Calculated properties

With SevenNet-0 (machine-learned potential), we obtain for In3PAsSb (Cm, #8) (remark: without LO-TO splitting) a highest zone-center phonon frequency of 287 cm-1.

With HSE06+D3, we obtain for montroydite (HgO) (Pnma) (remark: without LO-TO splitting) a highest zone-center phonon frequency of 620 cm-1.